Computed values

tetragonal SrLi₂GeS₄ (I4̄2m), sodium replacing strontium (Na_Sr), Δμ at the growth limit of lowest defect ΔHf by r2SCAN with HSE06 band edges -> defect formation energy E^f for a mid-gap Fermi level -0.15 eV
TiO2 (I41/amd), Cu migration by the interstitial mechanism, anatase, charge +2, unpaired electrons: 1 by DFT (r2SCAN) -> 3D migration barrier 0.91 eV